- an O vacancy near the interface of amorphous HfO2 on amorphous InGaZn4O7, 0.2 Å into the amorphous HfO2 from interface 1: TASK (remark: one site in one model; shallow levels aren't counted; the defect moves or rebonds away from this site; a lower structure may be missing) stable defect charge from VBM to CBM of amorphous InGaZn4O7 2 e
- bare α-Al2O3(0001), etch step *Al + *OH + HF(g) → *Al-F + H2O(g) (HF turning OH into H2O; once the site has reacted with 1 HF), 1.37 nm² cell: RPBE//r2SCAN+rVV10 (remark: not checked against measurements; a surface atom is also pulled from its site) reaction energy ΔE = E(separated products) − E(separated reactants) 0.67 eV, energy of the adsorbed product state with respect to the separated reactants 0.05 eV